| Formula | Space group | Functional | Remark | Result |
|---|---|---|---|---|
| cubic BN | - | HSE06 (partly with r²SCAN force constants) + 3- and 4-phonon and isotope scattering | not checked against measurements | ⟨τ<sub>ph</sub>⁻¹⟩ (3 THz, 300 K) 5.3 ns⁻¹; ⟨τ<sub>ph</sub>⁻¹⟩ (4 THz, 300 K) 7.9 ns⁻¹; ⟨τ<sub>ph</sub>⁻¹⟩ (6 THz, 300 K) 16 ns⁻¹; ⟨τ<sub>ph</sub>⁻¹⟩ (8 THz, 300 K) 23 ns⁻¹; ⟨τ<sub>ph</sub>⁻¹⟩ (12 THz, 300 K) 36 ns⁻¹; ⟨τ<sub>ph</sub>⁻¹⟩ (16 THz, 300 K) 65 ns⁻¹ |
| beta-Ga<sub>2</sub>O<sub>3</sub> | C2/m, No. 12 | r²SCAN + 3- and 4-phonon and isotope scattering | not checked against measurements | ⟨τ<sub>ph</sub>⁻¹⟩ (1.5 THz, 300 K) 38 ns⁻¹; ⟨τ<sub>ph</sub>⁻¹⟩ (2 THz, 300 K) 63 ns⁻¹; ⟨τ<sub>ph</sub>⁻¹⟩ (3 THz, 300 K) 130 ns⁻¹; ⟨τ<sub>ph</sub>⁻¹⟩ (4 THz, 300 K) 220 ns⁻¹; ⟨τ<sub>ph</sub>⁻¹⟩ (6 THz, 300 K) 320 ns⁻¹ |
| rutile SnO2 | P42/mnm | PBEsol (partly with r²SCAN force constants) + 3- and 4-phonon and isotope scattering | not checked against measurements | ⟨τ<sub>ph</sub>⁻¹⟩ (1.5 THz, 300 K) 19 ns⁻¹; ⟨τ<sub>ph</sub>⁻¹⟩ (2 THz, 300 K) 33 ns⁻¹; ⟨τ<sub>ph</sub>⁻¹⟩ (3 THz, 300 K) 65 ns⁻¹; ⟨τ<sub>ph</sub>⁻¹⟩ (4 THz, 300 K) 110 ns⁻¹; ⟨τ<sub>ph</sub>⁻¹⟩ (6 THz, 300 K) 170 ns⁻¹; ⟨τ<sub>ph</sub>⁻¹⟩ (8 THz, 300 K) 310 ns⁻¹ |